Calculated properties

HfCu4Zn4 intermetallic (I4/mmm, #139), In on the Zn site (In_Zn), 1 in 12
functional: DFT (r2SCAN)
lattice constant a: 8.508 Å
lattice constant c: 3.497 Å
mean distance from the doped site to its 12 nearest neighbours: 2.770 Å
change in volume per atom: 2.365 %

BaAuSn (P63/mmc), (11-20) surface, 7.0 Å film
functional: DFT (r2SCAN)
remark: doubtful
density of states within about 0.2 eV of the Fermi level: 1.019 states/eV per atom

HgS (mercury sulfide) (Pmmn, #59), (100) face, 8.4 Å film
functional: DFT (PBEsol)
electron affinity: 4.9 eV

Ba4Mg5Y intermetallic (P4/mmm, #123), (110) face, 5.8 Å film
functional: hybrid DFT (HSE06)
remark: doubtful: it includes the strain energy of another functional's geometry
surface energy: 0.4 J/m²

K3TeH (Pm-3m, #221), Bi on the Te site (Bi_Te), 1 in 8
functional: DFT (PBEsol)
calculated widest gap near the Fermi level: 2.159 eV
calculated gap between filled and empty levels: 0.000 eV

Cs2RbI3 (cesium rubidium iodide) (Immm, #71)
functional: DFT (r2SCAN)
formation energy: -1.9 eV per atom

La2Cu3Ga6 intermetallic (P-62m, #189), (10-10) face, 19.7 Å film
functional: hybrid DFT (HSE06)
remark: doubtful: the cells may differ in a second way, such as a distortion that only some of them made, so their differences needn't come from the stated change
work function: 3.6 eV

Ba4Rh2Ag (I-42d), Au substituting for Ag, 1 in 4
functional: DFT (r2SCAN)
lattice constant a: 9.828 Å
lattice constant c: 9.484 Å
mean distance from the doped site to its 8 nearest neighbours: 3.436 Å
change in volume per atom: -0.487 %

RbInAs (rubidium indium arsenide) (C2/m, #12), Ge on the In site (Ge_In), 1 in 12
functional: hybrid DFT (HSE06)
remark: doubtful: it includes the strain energy of another functional's geometry
substitution energy: 1.2 eV

Ga4Al3N7 (gallium aluminum nitride) (Cm, #8), neutral Al on the Ga site (Al_Ga) (site 4 of 4), 28-atom cell, from the pure elements
functional: PBEsol+D3(BJ)
remark: doubtful: it includes the strain energy of another functional's geometry
formation energy: -1.7 eV

(110) ordered Ta2W0.5Mo2.5 surface (P4/mmm, #123), 6.8 Å film
functional: DFT (PBEsol)
remark: doubtful
density of states within about 0.2 eV of the Fermi level: 1.077 states/eV per atom

LiUFe4P4 (lithium uranium iron phosphide) (Cmmm, #65)
functional: SevenNet-0 (machine-learned potential)
transverse speed of sound in a polycrystal: 2.601 km/s
elastic Debye temperature: 369.0 K

CuInS2 (copper indium sulfide), slab cut parallel to the (010) plane, about 8 Å thick (on the ordered crystal's own axes), with Te for the outermost S
functional: DFT (r2SCAN)
calculated band gap: 1.2 eV

GaAl2P3 (gallium aluminum phosphide) (C2221, #20), (110) face, 10.4 Å film
functional: HISS
ionization potential: 6.2 eV

Be4B (beryllium boride) (P4/nmm, #129), neutral B on the Be site (B_Be) (11-fold site), 40-atom cell
functional: DFT (r2SCAN)
density of states within about 0.4 eV of the Fermi level: 0.091 states/eV per atom

ordered Cd0.125Hg0.125Zn0.75Te0.375Se0.625 (Cm, #8)
functional: hybrid DFT (HSE06)
calculated band gap: 1.2 eV

CsHg2TlTe2Se2 (C2)
functional: mTASK
median energy of the optical transitions: 4.842 eV

TiTa2 intermetallic (I4/mmm, #139)
functional: r2SCAN+SOC
volume: 18 Å³ per atom

AuNbS3 (gold niobium sulfide) (P21/m, #11), Ru on the Nb site (Ru_Nb), 1 in 6
functional: HSE06+D3(BJ)
calculated gap between filled and empty levels: 0.000 eV

Ni2Ag2In5Bi (P3m1), (11-20) surface, 6.8 Å film
functional: HISS
remark: doubtful: it includes the strain energy of another functional's geometry
surface energy: 0.6 J/m²

Ru2PtNiAl4 intermetallic (P4/mmm, #123), Li on the Ni site (Li_Ni), 1 in 4
functional: PET-OMat-S (machine-learned potential)
substitution energy: 0.8 eV

Co2AuTe4 (cobalt gold telluride) (I41/amd, #141), Se on the Te site (Se_Te), 1 in 16
functional: HISS
density of states within about 0.4 eV of the Fermi level: 0.244 states/eV per atom

full-Heusler TiNi2Sn, Ta on the Ti site (Ta_Ti), 1 in 8
functional: r2SCAN+SOC
density of states within about 0.4 eV of the Fermi level: 0.578 states/eV per atom

Sr2MgBi2 intermetallic (Cmc21, #36)
functional: DFT (PBEsol)
hole mass (harmonic mean over directions): 0.140 m_e
shear modulus (Hill average): 17.04 GPa
Young's modulus (Hill average): 42.72 GPa
Poisson's ratio (Hill average): 0.253
longitudinal speed of sound in a polycrystal: 2.951 km/s

Mn2CoSn intermetallic (F-43m, #216)
functional: DFT (r2SCAN)
density of states within about 0.4 eV of the Fermi level: 0.786 states/eV per atom
spin polarisation near the Fermi level: -58.05 %
largest spin moment on one atom: 3.423 μB

ordered SnSi0.5Ge0.5O3 (C2/m, #12)
functional: r2SCAN+D3(BJ)
remark: doubtful: the gap is so narrow that the bands may be crossed or inverted
calculated band gap: 0.1 eV

NbPd2 (Immm), In substituting for Nb, 1 in 9
functional: r2SCAN+SOC
remark: doubtful: it includes the strain energy of another functional's geometry
substitution energy: 0.5 eV

U2Ir2Sn (P4/mbm), neutral Ir-on-Sn antisite, 30-atom cell
functional: DFT (PBEsol)
density of states within about 0.4 eV of the Fermi level: 2.189 states/eV per atom
spin polarisation near the Fermi level: 41.14 %
net spin moment of the cell: 9.517 μB
largest spin moment on one atom: 0.778 μB

LaSc2Ga2 intermetallic (I4/mmm, #139), (100) face, 8.8 Å film
functional: rMS-RPBEl
remark: doubtful: it includes the strain energy of another functional's geometry
surface energy: 1.2 J/m²

Pb7HgTe8 (Pmmm), Se substituting for Te (site 1 of 5), 1 in 16
functional: r2SCAN+rVV10
calculated gap between filled and empty levels: 0.176 eV

PdBiSe (palladium bismuth selenide) (P3m1, #156), neutral Se on the Pd site (Se_Pd), 27-atom cell
functional: rev-vdW-DF2
density of states within about 0.4 eV of the Fermi level: 0.474 states/eV per atom

Co3Cu (R-3m), (11-20) surface, 3.7 Å film
functional: hybrid DFT (HSE06)
calculated band gap: 0.0 eV